ordered GaSe0.5S0.5, I replacing Se in a sheet, 1 in every 8 substituted by r2SCAN+D4 (remark: doubtful) => electron affinity (EA) 4.06 eV
PbSn5Te6 [C2/m], (010) surface, 13.4 Å film by HSE06 => electron affinity (EA) 3.96 eV
VSnS4 [P21/c], (001) surface, 6.2 Å film by r²SCAN => electron affinity (EA) 4.71 eV
(11-20) ordered Ba0.5Ca0.5As surface [P-6m2], 9.4 Å thick layer by HSE06 => electron affinity (EA) 2.50 eV
ZrSeTe [Cm], sheet, 1 layer by r2SCAN+rVV10 => electron affinity (EA) 4.98 eV
(010) Ge5 Sn1 surface [P21/m], 4.1-Å-thick slab passivated with hydrogen by PBEsol => electron affinity (EA) 3.20 eV
(100) α-Na2UO4 surface, 14.2 Å thick layer by HSE06 => electron affinity (EA) 3.10 eV
InAl4As3Sb2 [Cm], (010) surface, 8.4 Å film by rVV10 => electron affinity (EA) 4.16 eV
ZnIn2GeN4 [I-42m], (100) surface, 11.9 Å film by HSE06 => electron affinity (EA) 5.97 eV
Ba3Y2O6 [I4/mmm], (101) surface, 12.8 Å film by LDA => electron affinity (EA) 1.12 eV
(110) H6 Li1 Na2 Rh1 surface [Fm-3m], 7.6 Å thick layer by r²SCAN => electron affinity (EA) 2.53 eV
(100) Cd2 Hg1 Te3 surface [Pmn21], 9.2 Å thick layer by PBEsol => electron affinity (EA) 4.03 eV
(010) As1 Ga4 N2 P1 surface [Cm], 3.5 Å thick layer by r2SCAN+D4 => electron affinity (EA) 3.07 eV
(10-10) Al1 As6 In5 surface [P31m], 19.1 Å thick layer by N12-SX => electron affinity (EA) 3.79 eV
MgSbSe2Br, (110) film, about 11 Å thick (on the ordered crystal's own axes), with I for the outermost Br by LDA => electron affinity (EA) 4.43 eV
As1 Ba1 F1 Mg1, (100)-oriented film, thickness t ≈ 11 Å (ordered-cell indices), Bi substitution at the outermost As sites by HSE06 => electron affinity (EA) 2.56 eV